{"compound": "rearranged bare monoclinic ZrO2(001) after adsorption of 2.8 HBr/nm²", "system": "periodic surface cell, 1.07 nm² in area", "method": "r²SCAN+rVV10", "remark": "a rebuilt layer, which a real surface needn't reach", "average Bader charge, before surface modification, on surface Zr atoms that receive 1 added Br [e]": 2.61, "⟨q_Bader⟩ after modification, surface Zr coordinated by 1 added Br [e]": 2.61, "starting mean length of the surviving Zr–O back bonds at surface Zr to which 1 added Br will be bonded [Å]": 2.102, "mean d(Zr–O) of intact back bonds, post-modification, surface Zr with 1 added Br [Å]": 2.130}
{"compound": "bare GaAs(110) following bromine adsorption, 11.8 × 10¹⁴ cm⁻² Br added", "system": "periodic surface cell, 1.35 nm² in area", "method": "r²SCAN+rVV10", "remark": "a rebuilt layer, which a real surface needn't reach", "average Bader charge, before surface modification, on surface Ga atoms that receive 1 added Br [e]": 0.72, "⟨q_Bader⟩ after modification, surface Ga coordinated by 1 added Br [e]": 0.82, "starting mean length of the surviving Ga–As back bonds at surface Ga to which 1 added Br will be bonded [Å]": 2.451, "mean d(Ga–As) of intact back bonds, post-modification, surface Ga with 1 added Br [Å]": 2.442}